First-principles data

We ran r2SCAN+U on Cr3FeMn2O8 in R-3m and found that its phonon cut-off frequency ν_max is 673 cm^-1, its first moment of the normalized phonon density of states is 381 cm^-1, its Debye characteristic temperature from the first moment of the phonon spectrum is 731 K, its largest phonon band gap is 17 cm^-1, its zero-point energy is 70.9 meV atom⁻¹ and its gravimetric heat capacity at constant volume (298 K) is 0.579 J g⁻¹ K⁻¹. When chalcopyrite InLiTe2 is calculated with r2SCAN+rVV10, the phonon cut-off frequency ν_max is 334 cm^-1, the highest LO phonon frequency at Γ is 334 cm^-1, the first moment of the normalized phonon density of states is 154 cm^-1, the Debye characteristic temperature from the first moment of the phonon spectrum is 296 K, the largest phonon band gap is 129 cm^-1 and the zero-point energy is 28.7 meV atom⁻¹. When Al10PtBa3O20 in C2/m is calculated with r2SCAN, the phonon cut-off frequency ν_max is 989 cm^-1, the highest LO phonon frequency at Γ is 985 cm^-1, the first moment of the normalized phonon density of states is 438 cm^-1, the Debye characteristic temperature from the first moment of the phonon spectrum is 841 K, the largest phonon band gap is 8 cm^-1 and the zero-point energy is 81.5 meV atom⁻¹. We ran r2SCAN+rVV10 on Sn2Sb2Te5 in P-3m1 and found that its phonon cut-off frequency ν_max is 162 cm^-1, its first moment of the normalized phonon density of states is 85 cm^-1, its Debye characteristic temperature from the first moment of the phonon spectrum is 163 K, its largest phonon band gap is 0 cm^-1, its zero-point energy is 15.8 meV atom⁻¹ and its gravimetric heat capacity at constant volume (298 K) is 0.198 J g⁻¹ K⁻¹. We ran r2SCAN+rVV10 on Ba2Sn3S8 in C2/m and found that its phonon cut-off frequency ν_max is 357 cm^-1, its highest LO phonon frequency at Γ is 357 cm^-1, its first moment of the normalized phonon density of states is 183 cm^-1, its Debye characteristic temperature from the first moment of the phonon spectrum is 351 K, its largest phonon band gap is 0 cm^-1 and its zero-point energy is 34.0 meV atom⁻¹. When 6H-Ru2SmBa3O9 is calculated with r2SCAN (remark: has imaginary modes), the phonon cut-off frequency ν_max is 797 cm^-1. We ran r2SCAN on Gd3OsO7 in Amm2 and found that its phonon cut-off frequency ν_max is 843 cm^-1, its first moment of the normalized phonon density of states is 315 cm^-1, its Debye characteristic temperature from the first moment of the phonon spectrum is 604 K, its largest phonon band gap is 0 cm^-1, its zero-point energy is 58.6 meV atom⁻¹ and its gravimetric heat capacity at constant volume (298 K) is 0.284 J g⁻¹ K⁻¹. When CrCu2BaS4 in I222 is calculated with r2SCAN (remark: has imaginary modes; may be too low, without LO-TO splitting), the phonon cut-off frequency ν_max is 420 cm^-1. We ran r2SCAN+rVV10 on ordered Mg0.5Cd0.5Te in P-4m2 and found that its phonon cut-off frequency ν_max is 284 cm^-1, its highest LO phonon frequency at Γ is 284 cm^-1, its first moment of the normalized phonon density of states is 131 cm^-1, its Debye characteristic temperature from the first moment of the phonon spectrum is 251 K, its largest phonon band gap is 73 cm^-1 and its zero-point energy is 24.3 meV atom⁻¹. When Be22Re in Fd-3m is calculated with r2SCAN, the phonon cut-off frequency ν_max is 921 cm^-1, the first moment of the normalized phonon density of states is 494 cm^-1, the Debye characteristic temperature from the first moment of the phonon spectrum is 947 K, the largest phonon band gap is 44 cm^-1, the zero-point energy is 91.9 meV atom⁻¹ and the gravimetric heat capacity at constant volume (298 K) is 0.947 J g⁻¹ K⁻¹. When SnCu2F8 in C2/m is calculated with r2SCAN, the phonon cut-off frequency ν_max is 642 cm^-1, the highest LO phonon frequency at Γ is 642 cm^-1, the first moment of the normalized phonon density of states is 275 cm^-1, the Debye characteristic temperature from the first moment of the phonon spectrum is 528 K, the largest phonon band gap is 36 cm^-1 and the zero-point energy is 51.2 meV atom⁻¹. We ran r2SCAN on Al10Ba3GeO20 in C2/m and found that its phonon cut-off frequency ν_max is 991 cm^-1, its highest LO phonon frequency at Γ is 989 cm^-1, its first moment of the normalized phonon density of states is 442 cm^-1, its Debye characteristic temperature from the first moment of the phonon spectrum is 849 K, its largest phonon band gap is 21 cm^-1 and its zero-point energy is 82.3 meV atom⁻¹. When arsenolamprite (As) is calculated with r2SCAN+rVV10, the phonon cut-off frequency ν_max is 270 cm^-1, the first moment of the normalized phonon density of states is 163 cm^-1, the Debye characteristic temperature from the first moment of the phonon spectrum is 312 K, the largest phonon band gap is 64 cm^-1, the zero-point energy is 30.2 meV atom⁻¹ and the gravimetric heat capacity at constant volume (298 K) is 0.313 J g⁻¹ K⁻¹. In the lab, As (rhombohedral, R-3m) shows a Debye temperature of 285 K (mean value). When Li2BeSiTe4 in I-4 is calculated with r2SCAN+rVV10, the phonon cut-off frequency ν_max is 470 cm^-1, the highest LO phonon frequency at Γ is 461 cm^-1, the first moment of the normalized phonon density of states is 218 cm^-1, the Debye characteristic temperature from the first moment of the phonon spectrum is 419 K, the largest phonon band gap is 127 cm^-1 and the zero-point energy is 40.6 meV atom⁻¹. We ran r2SCAN+rVV10 on ordered Ga0.25Al0.75Sb in P-43m and found that its phonon cut-off frequency ν_max is 341 cm^-1, its highest LO phonon frequency at Γ is 341 cm^-1, its first moment of the normalized phonon density of states is 187 cm^-1, its Debye characteristic temperature from the first moment of the phonon spectrum is 358 K, its largest phonon band gap is 79 cm^-1 and its zero-point energy is 34.7 meV atom⁻¹. When La3SbO3 in C2/m is calculated with r2SCAN, the phonon cut-off frequency ν_max is 522 cm^-1, the highest LO phonon frequency at Γ is 520 cm^-1, the first moment of the normalized phonon density of states is 204 cm^-1, the Debye characteristic temperature from the first moment of the phonon spectrum is 391 K, the largest phonon band gap is 0 cm^-1 and the zero-point energy is 37.9 meV atom⁻¹.